First-principles data

| Formula | Symmetry | System | Method | Remark | Result |
|---|---|---|---|---|---|
| GaZn2Zr | No. 123 | - | PBEsol | - | formation energy from the elements -0.46 eV/atom |
| GeO8Si3 | No. 5 | (001)-plane biaxial strain: -1% | MACE-MPA-0+D3(BJ) (machine-learned potential) | - | strain energy 0.579 meV atom⁻¹; direction-averaged in-plane stress σ_ip (positive for tension) -0.672 GPa |
| AlCTaW | No. 160 | - | LDA | - | electronic DOS in a window of about ±0.2 eV centered on the Fermi energy 0.751 states/eV per atom; average electron speed at the Fermi level 3.790 10⁵ m/s |
| O6RuSr2Ti | No. 87 | (100)-plane biaxial strain: -2.4% | PBE | doubtful | magnetization M 0.20 Bohr magnetons per atom |
| Se8Sn3Ti | No. 12 | (100)-plane biaxial strain: +2% | LDA | - | electronic DOS in a window of about ±0.4 eV centered on the Fermi energy 0.276 states/eV per atom |
| CuAu-I ordered InGaAs2 | P-4m2 | at 6 GPa | PBEsol | without LO-TO splitting | maximum zone-center phonon frequency (no LO-TO splitting) 272 cm^-1 |
| perovskite F3MnRb | - | - | PBE | - | calculated bandgap energy 2.70 eV |
| Lu2GaAlO6 | R3 | - | PBE0@PBE | - | calculated bandgap energy 6.47 eV |
| delafossite CuO2Sc | No. 166 | sheared by +0.75% between the [11-20] and [1-100] axes | PBE+U | doubtful | directional harmonic mean hole mass ⟨1/m_h*⟩⁻¹ 1.694 mₑ |
| AsClTa | No. 160 | sheared by +3.6% between the [1-100] and [0001] axes | rev-vdW-DF2 | - | electronic DOS in a window of about ±0.2 eV centered on the Fermi energy 0.559 states/eV per atom; average electron speed at the Fermi level 3.528 10⁵ m/s; strain energy 0.984 meV atom⁻¹; shear stress 0.452 GPa |
| Ca2ISb | No. 156 | - | PBEsol | - | volume 37.7 Å3/atom |
| Al3La2O9Sc | No. 164 | - | r2SCAN | - | conduction-band effective mass 0.91 mₑ |
| Ag5Bi2Cu | No. 25 | - | MACE-MPA-0 (machine-learned potential) | without LO-TO splitting | maximum zone-center phonon frequency (no LO-TO splitting) 133 cm^-1 |
| HfSe3TeTi | - | nanosheet | PBEsol | - | formation energy from the elements -1.07 eV/atom |
| Cu2LiNaSe2 | No. 99 | ε_[001] = -1.5%, uniaxial | PW91 | - | strain energy 0.239 meV atom⁻¹; uniaxial stress σ (positive in tension) -0.226 GPa |
| In6PAs5 | Cm | -4.5% biaxial strain in the (100) plane | r²SCAN+rVV10 | - | calculated direct band gap 0.215 eV |